First-principles data

amorphous InGaZnO4 of low density (5.24 g/cm³), O atom (bonded to 1 In and 2 Ga; 3.12 Å from the defect) at an O vacancy holding one H (charge +1; as H on metal; the missing O was bonded to 2 In and 2 Zn; nearest metals In at 2.0 Å, Zn at 2.2 Å, In at 2.2 Å, Zn at 2.3 Å and Ga at 3.4 Å) by LAK on r2SCAN geometries (remark: such values missed their lab check; a learned potential made the glass) -> ¹⁷O QCC (C_Q) 4.52 MHz